1. NbW in Cmmm, (010) surface, 9.0 Å film: LDA electron work function 4.85 eV
2. CaCr2S4 in Fd-3m, no. 227: PBE ρ_calc 3.080 g/cm3, mean nearest-neighbour distance 2.477 Å, lattice constant a 10.55 Å, average nearest-neighbor distance around Ca (CN = 4) 2.641 Å
3. fluorite CdF2 in Fm-3m, no. 225, (111)-oriented surface, film 19.0 angstroms in thickness: PET-MAD-S 1.6 (machine-learned potential) γ_surf 0.50 J/m2
4. Lu2Pd2In in P4/mbm, (100) surface, 11.3 Å film: LDA (VWN) (remark: doubtful: it includes the strain energy of another functional's geometry) γ_surf 1.58 J/m2
5. Ti3Al in P63/mmc, no. 194: PBE (remark: doubtful: it includes the strain energy of another functional's geometry) formation energy from the elements -0.27 eV per atom; vs measured: formation enthalpy -23.5 kcal/mol (298 K)
6. WSe2, 2D sheet: LDA IP 5.36 eV
7. Hf3NbN4 in Pm-3m, no. 221: PBE lattice constant a 4.507 Å
8. ordered W0.5Mo0.5Se2 in Pmmn, no. 59, 2D sheet, N = 4 layers: HSE06 IP 5.28 eV
9. hexagonal Ta5Si3 in P63/mcm, neutral Ta vacancy (8-fold site), 32-atom cell, Ta-rich: PBEsol E_f 1.94 eV
10. BeGeAs2 in R3m, no. 160, antimony-on-germanium substitution (SbGe), site fraction 1/7: PBE lattice constant a 3.894 Å, unit cell dimension c 19.05 Å, mean dopant-site bond length (CN = 4) 2.672 Å, lattice volume change on a per-atom basis 2.141 %
11. WSSe, 2D sheet: PBE computed maximum gap around the Fermi energy 1.673 eV, computed energy separation between the highest filled and lowest empty states 1.673 eV
12. ordered Mg0.2Zn0.8S in Imm2, no. 44, (100)-oriented surface, film 3.8 angstroms in thickness: PBEsol electron affinity (EA) 3.24 eV
13. Si2GeN4 in P21/m: LDA (remark: doubtful: it includes the strain energy of another functional's geometry) formation energy from the elements -1.14 eV per atom
14. SrCaC2O6 in Pmc21, neutral Ca vacancy, 40-atom cell, from the pure elements: RPBE (remark: doubtful: it includes the strain energy of another functional's geometry) E_f 8.57 eV
15. MgCuAl2 in Cmcm, no. 63, neutral copper vacancy defect (VCu), supercell of 32 atoms: r2SCAN D(E) averaged from about 0.4 eV below to about 0.4 eV above EF 0.264 states/eV per atom
16. ordered Ge0.375Si0.625 in R3m, no. 160, neutral germanium vacancy defect (VGe) (site 3 of 3), in the silicon-rich limit, using a cell of 32 atoms: PW91 (remark: doubtful: it includes the strain energy of another functional's geometry) E_f 3.12 eV
17. YAlO3 in R-3c, no. 167, (11-20)-oriented surface, film 7.9 angstroms in thickness: r2SCAN electron affinity (EA) 2.09 eV
18. HfZr2N3 in P-3m1, no. 164, (10-10)-oriented surface, film 5.5 angstroms in thickness: PBEsol mean nearest-neighbour distance 2.073 Å, extent of the slab's atomic coordinates along the surface normal 4.225 Å, minimum nearest-neighbour distance 2.023 Å
19. ordered Ge0.5Si0.5O2 in Pmn21, no. 31: r2SCAN computed energy gap 3.67 eV
20. ordered CdAl0.5Ga1.5S4 in C2, no. 5: SevenNet-0 (machine-learned potential) volume per atom 23.6 Å³/atom
21. TiPtSiGe in Pmn21, (100) surface, 3.7 Å film: PET-OMAD-S (machine-learned potential) γ_surf 1.43 J/m2
22. FePd in R-3m, no. 166, cobalt-on-iron substitution (CoFe), site fraction 1/16: PBEsol ΔE_sub 0.00 eV
23. MgZn2O3 in R3: PBE volume per atom 12.3 Å³/atom
24. CdZnNF in P3m1, (11-20) surface, 5.1 Å film: PBEsol mean nearest-neighbour distance 2.016 Å, extent of the slab's atomic coordinates along the surface normal 3.610 Å, minimum nearest-neighbour distance 1.880 Å
25. MoSeTe in P-6m2, no. 187, neutral tellurium on the molybdenum site (TeMo) (next to 6 Se), 24 atoms per supercell, pure elements as reference: rev-vdW-DF2 E_f 4.44 eV
26. MgPbSSe in R3m, (11-20) surface, 8.1 Å film: PBE electron affinity (EA) 3.24 eV
27. ordered ZnSe0.5S0.5 in P3m1, no. 156, (11-20)-oriented surface, film 5.8 angstroms in thickness: PBEsol electron affinity (EA) 3.52 eV
28. MnFe2Ge in R-3m, no. 166, neutral manganese vacancy defect (VMn), 32 atoms per supercell, pure elements as reference: r2SCAN (remark: doubtful: it includes the strain energy of another functional's geometry) E_f 1.21 eV
29. ordered GaTe0.5Se0.5 in R3m, no. 160: r2SCAN+D3(BJ) lattice constant a 3.921 Å, unit cell dimension c 24.70 Å, ρ_calc 5.241 g/cm3, mean nearest-neighbour distance 2.496 Å, average layer spacing d_avg 8.233 Å
30. L12 MnNi3 in Pm-3m, (111) surface, 4.0 Å film: PBEsol magnetic moment 1.37 μB/atom
31. SrCaSbI in P4/mmm, no. 123, (110)-oriented surface, film 13.2 angstroms in thickness: r2SCAN+D3(BJ) electron affinity (EA) 2.95 eV
32. InAlS3 in R3c, no. 161, cadmium-on-indium substitution (CdIn), site fraction 1/6: PBE ΔE_sub 1.26 eV